Q: What does MS-B86bl give for YCu₂Ni₂In (space group Imm2) (SL with (m, n) = (1, 1)) (remark: doubtful: it includes the strain energy of another functional's geometry)?
A: The E_f is -0.3 eV atom⁻¹.

Q: What does SOGGA11 give for WPt₂Co (space group Cmcm) (remark: doubtful: it includes the strain energy of another functional's geometry)?
A: The E_f is -0.2 eV atom⁻¹.

Q: What does SCAN+rVV10 give for 1T-HfTe₂ (space group P3̄m1)?
A: The E_f is -0.9 eV atom⁻¹.

Task: estimate the rVV10 result for CoAgPtNiAl₄ (space group Pmm2) (SL with (m, n) = (2, 2)).
Answer: E_f -0.5 eV atom⁻¹

Task: estimate the PBEsol+D3 result for Cu₃Sn (space group P6₃/mmc) (remark: doubtful: it includes the strain energy of another functional's geometry).
Answer: E_f 0.0 eV atom⁻¹
When Cu3Sn (ε) is measured, the formation enthalpy is -31 kJ/mol (298 K).

Task: estimate the PET-OMat-S (machine-learned potential) result for MgZrCo₄ (space group F4̄3m).
Answer: E_f -0.2 eV atom⁻¹

Q: What does PET-OMAD-S (machine-learned potential) give for HfPdSi (space group Pnma)?
A: The E_f is -1.0 eV atom⁻¹.

Q: What does DFT-PBEsol give for MnFe₃Co₃Pt (space group Pm) (SL with (m, n) = (2, 2))?
A: The E_f is 0.0 eV atom⁻¹.

Q: What does DFT-PBEsol give for Zr8TeSe2S (space group Cm) (1 + 1 superlattice)?
A: The E_f is -0.9 eV atom⁻¹.

Q: What does WC give for BiSbO₄ (space group I4₁/a) (remark: doubtful: it includes the strain energy of another functional's geometry)?
A: The E_f is -1.2 eV atom⁻¹.

Q: What does PET-OMat-S (machine-learned potential) give for Ti₂Ta₂NbWCo₂ (space group P4̄m2) (SL with (m, n) = (2, 2))?
A: The E_f is -0.1 eV atom⁻¹.

Task: estimate the SCAN+rVV10 result for Gd₂Ni₂SnGe (space group P6̄m2) (SL with (m, n) = (1, 1)) (remark: doubtful: it includes the strain energy of another functional's geometry).
Answer: E_f -0.7 eV atom⁻¹

Q: What does DFT (r2SCAN) give for Pd₂AlCu (space group P4/mmm) (SL with (m, n) = (1, 1))?
A: The E_f is -0.6 eV atom⁻¹.

Task: estimate the r2SCAN+SOC result for Ag2Ga (space group Cmcm) (remark: doubtful: it includes the strain energy of another functional's geometry).
Answer: E_f 0.0 eV atom⁻¹

Q: What does MS1 give for FeCoZnSi (space group Pmma) (SL with (m, n) = (2, 2)) (remark: doubtful: it includes the strain energy of another functional's geometry)?
A: The E_f is -0.2 eV atom⁻¹.

Task: estimate the vdW-DF3-opt2 result for NbW₅ (space group C2/m) (remark: doubtful: it includes the strain energy of another functional's geometry).
Answer: E_f 0.0 eV atom⁻¹

Task: estimate the DFT (LDA) result for Y₂PdAl (space group Amm2) (remark: doubtful: it includes the strain energy of another functional's geometry).
Answer: E_f -0.6 eV atom⁻¹

Task: estimate the PET-OMat-S (machine-learned potential) result for La₂Cu₂Zn₄SiGe (space group Pmm2) (SL with (m, n) = (1, 1)).
Answer: E_f -0.4 eV atom⁻¹

Task: estimate the DFT-PBEsol result for Ti₄Cu₃Ni₃ (space group Cmme) (SL with (m, n) = (2, 2)).
Answer: E_f -0.3 eV atom⁻¹

Q: What does DFT-PBEsol give for IrRh₂Ga₃ (space group P4/mmm)?
A: The E_f is -0.6 eV atom⁻¹.

Task: estimate the DFT (r2SCAN) result for MgZnSn₂Sb₄ (space group P222₁) (SL with (m, n) = (2, 2)).
Answer: E_f -0.2 eV atom⁻¹

Task: estimate the DFT (LDA) result for PtGe₂ (space group Pnnm) (remark: doubtful: it includes the strain energy of another functional's geometry).
Answer: E_f -0.4 eV atom⁻¹

Task: estimate the WC result for AgSb (space group Pmma) (remark: doubtful: it includes the strain energy of another functional's geometry).
Answer: E_f 0.1 eV atom⁻¹

Q: What does DFT (r2SCAN) give for Ti3S (space group Cmcm)?
A: The E_f is -0.9 eV atom⁻¹.